First-principles data

orthorhombic sodium tetrahydridogallate (NaGaH₄) (Cmcm) was studied in r²SCAN, where its mean Na on-site force constant equals 25 N/m, its mean Ga on-site force constant equals 282 N/m and its mean H on-site force constant equals 85 N/m. Within r2SCAN+rVV10, monoclinic KLiTiSe₃ (C2/c) is found to have a mean K on-site force constant of 24 N/m, a mean Li on-site force constant of 30 N/m, a mean Ti on-site force constant of 193 N/m and a mean Se on-site force constant of 102 N/m. monoclinic Ag₂Pt₃O₈ (C2/m) was studied in r²SCAN, where its mean Ag on-site force constant equals 68 N/m, its mean Pt on-site force constant equals 650 N/m and its mean O on-site force constant equals 221 N/m. Within r2SCAN+rVV10, orthorhombic Sr₂ZnP₂ (Ibam) is found to have a mean Sr on-site force constant of 75 N/m, a mean Zn on-site force constant of 99 N/m and a mean P on-site force constant of 96 N/m. rhombohedral RbHf₂(PO₄)₃ (R3̄c) was studied in r²SCAN, where its mean Rb on-site force constant equals 38 N/m, its mean Hf on-site force constant equals 416 N/m, its mean P on-site force constant equals 1028 N/m and its mean O on-site force constant equals 356 N/m. Within r2SCAN+rVV10, monoclinic KGdGeS₄ (P2₁) is found to have a mean K on-site force constant of 25 N/m, a mean Gd on-site force constant of 122 N/m, a mean Ge on-site force constant of 285 N/m and a mean S on-site force constant of 127 N/m. Within r²SCAN, monoclinic TlBa₂(OH)₇ (C2/c) is found to have a mean Tl on-site force constant of 239 N/m, a mean Ba on-site force constant of 99 N/m, a mean O on-site force constant of 320 N/m and a mean H on-site force constant of 264 N/m. trigonal Hf₂(CN₂)N₂ (P3̄m1) was studied in r²SCAN, where its mean Hf on-site force constant equals 349 N/m, its mean C on-site force constant equals 865 N/m and its mean N on-site force constant equals 398 N/m.